Simulation summary

We ran ωB97M-V/SMD//B3LYP-D4 on the aqueous cleavage of the Ti-O bond of Ti(OH)3-OTi(OH)3 (a cluster model of TiO2) by HCl (3 further explicit waters, etchant at 1 mol/L, its parts already together, a path on which the metal first binds the new group) (remark: this method missed its lab check; includes the metal's uptake of water; the metal may hold too few waters; forms with a further bridge, which can be much lower, were left out) and found that its ΔG of the reactant complex vs. separated reactants (25 °C) is -22.4 kJ mol⁻¹, its free energy of the Ti–Cl bond-forming transition state TS1 relative to the isolated reactants at 25 °C is -12.2 kJ mol⁻¹, its Gibbs free energy of the first intermediate (bond intact, new non-water ligand on the metal) relative to the separated reactants at 25 °C is -14.5 kJ mol⁻¹, its Gibbs free energy of the second transition state (H transfer) relative to the separated reactants at 25 °C is 24.4 kJ mol⁻¹, its Gibbs free energy change at 25 °C from the separated reactants to the second intermediate, with the bond intact and a new non-water ligand on the metal center is 1.2 kJ mol⁻¹ and its ΔG‡ for Ti-O bond cleavage via TS3 measured from the separated reactants at 25 °C is 29.4 kJ mol⁻¹.